{"compound": "silver copper manganese oxide (Ag2CuMnO4)", "space_group": "C2/m", "method": "r2SCAN+U", "calculated smallest direct band-gap energy Eg,dir [eV]": 0.84, "calculated energy gap including spin-orbit interaction [eV]": 0.84}
{"compound": "Ho2TeSe2", "space_group": "Immm", "method": "HSE", "remark": "4f levels left out", "calculated smallest direct band-gap energy Eg,dir [eV]": 2.62}
{"compound": "BeGeSbP", "space_group": "Cc", "method": "r²SCAN", "calculated smallest direct band-gap energy Eg,dir [eV]": 0.80}
{"compound": "Li4UO5", "space_group": "I4/m", "method": "HSE", "calculated smallest direct band-gap energy Eg,dir [eV]": 4.11, "calculated energy gap including spin-orbit interaction [eV]": 3.62}
{"compound": "As2Te2S", "space_group": "P21/c", "method": "HSE", "calculated smallest direct band-gap energy Eg,dir [eV]": 1.59, "calculated energy gap including spin-orbit interaction [eV]": 1.49}
{"compound": "CsPbF3", "space_group": "R3c", "method": "HSE", "calculated smallest direct band-gap energy Eg,dir [eV]": 4.79}
{"compound": "Pb2IClF2", "space_group": "P4/nmm", "method": "HSE", "calculated smallest direct band-gap energy Eg,dir [eV]": 3.01}
{"compound": "iron tin sulfide (Fe2SnS4)", "space_group": "Pnma", "method": "HSE", "calculated smallest direct band-gap energy Eg,dir [eV]": 2.13, "calculated energy gap including spin-orbit interaction [eV]": 2.09}
{"compound": "Cu4FeGe2S7", "space_group": "C2", "method": "HSE", "calculated smallest direct band-gap energy Eg,dir [eV]": 1.85}
{"compound": "Mg3Te2Se", "space_group": "Cc", "method": "HSE", "calculated smallest direct band-gap energy Eg,dir [eV]": 3.20, "calculated energy gap including spin-orbit interaction [eV]": 2.98}
{"compound": "aluminum vanadium oxide (Al2VO5)", "space_group": "Pnnm", "method": "HSE", "calculated smallest direct band-gap energy Eg,dir [eV]": 2.82}
{"compound": "CZTS", "space_group": "I-42m", "measured": "density = 4.567 g/cm³ (kesterite, powder, X-ray density, X-ray diffraction)", "method": "HSE", "calculated smallest direct band-gap energy Eg,dir [eV]": 1.26, "density ρ [g/cm³]": 4.52, "decomposition energy (negative if stable) [meV per atom]": -15}